DFT results

With r2SCAN meta-GGA, we obtain for one hafnium and one zirconium atom with their lattice sites swapped in Hf₃ZrO₈ (P1, No. 1) (charge: 0) a formation energy of a close antisite pair of 0.00 eV.
Calculations on an excess electron self-trapped as a small polaron in Cs₂ZrF₆ (P-3m1, No. 164) with r2SCAN meta-GGA yield an E_ST of 1.42 eV, an energy level below the conduction band minimum of 2.99 eV, a distortion energy E_dist of 1.57 eV and a hopping barrier of 0.36 eV.
Calculations on a (100)-oriented BaPO₃F surface (P2₁/c, No. 14) (top layer Ba, then O) with r2SCAN meta-GGA yield an outward relaxation of surface Ba atoms relative to the slab center of -0.30 Å.
Calculations on V_{N} in beta-Si₃N₄ (2c site (1/3, 2/3, 0.25)) with HSE06 hybrid DFT (remark: further charges may be stable) yield an emission FWHM at 300 K for electron capture in charge state +1 of 0.70 eV.
Calculations on the (001) surface of C12H16AgBF4N4O2 (P-4) (ending in 2 H over 2 H, 2 C, 2 H (out of H2N2), C2O, 2 H, 2 C, 2 N (out of H2N2), 2 F and AgB) with r²SCAN+rVV10 yield a surface energy per unit area of 0.31 J/m².
Calculations on Cl_{O} in scheelite-type ScVO₄ with r²SCAN with HSE06 band edges (remark: further charges may be stable) yield a (+1/0) charge transition level above the VBM of 2.73 eV and a (+1/0) charge transition level below the CBM of 1.25 eV.
With r2SCAN meta-GGA, we obtain for a self-localized hole in Sr₂Sn (Pnma, No. 62) (remark: no self-trapped carrier was found) an E_ST of 0.00 eV.
With r²SCAN+rVV10, we obtain for a random alloy of Hf0.762W0.238Se2 (P-3m1) an E_mix of 24.5 meV per atom, an Ω (regular solution model) of 0.405 eV per shared site, a total spin moment per atom of 0.03 Bohr magnetons per atom, a density of 7.74 g/cm³ and a volume in excess of the Vegard's law prediction of 0.1 %.
With r2SCAN meta-GGA, we obtain for an isolated Ir solute atom in Cu₃Sn (P6₃/mmc, No. 194) (remark: it replaces Cu) a ΔH_soln (at solute saturation) of 0.81 eV and a change in volume on solute incorporation of 2.6 Å³ per solute atom.
With r2SCAN meta-GGA, we obtain for a (10-10)-oriented surface of freboldite (CoSe) (top layer Se, then 2 Co) an outward relaxation of surface Se atoms relative to the slab center of 0.05 Å.
With r2SCAN meta-GGA, we obtain for a (211)-oriented Ba₄CaB₃N₆ surface (Im-3m, No. 229) (top layer 2 N (out of 3 N), then Ba₂B₂) a work function Φ of 1.80 eV.
With r²SCAN+rVV10, we obtain for a (101)-oriented CuHg₂GaTe₄ surface (I-42m, No. 121) (top layer half a layer of Cu, then Te) an outward relaxation of surface Cu atoms relative to the slab center of -1.21 Å.
With r2SCAN meta-GGA, we obtain for an isolated Cr solute atom in ErMnNi₄ (F-43m, No. 216) (remark: it replaces Mn; with a chemical potential of -0.41 eV for the replaced atom) a heat of solution with respect to the pure elemental solute of 0.33 eV.
Calculations on a (11-1)-oriented surface of AgZrO(AsO₄) (C2/c, No. 15) (top layer O, then Zr, from the bulk band edges) with r2SCAN meta-GGA yield a conduction band minimum below the vacuum level of 4.02 eV.
With r2SCAN meta-GGA, we obtain for a (10-10)-oriented Ba₂Mg₁₂Sn₇ surface (P-3, No. 147) (top layer Mg, then Sn and Ba) a work function Φ of 3.07 eV.
With r²SCAN with HSE06 band edges, we obtain for Sr_{Rb} in scheelite-type RbIO₄ (in equilibrium with the host's decomposition products) (remark: further charges may be stable) a defect formation energy at the valence band maximum (q = +1) of -2.67 eV.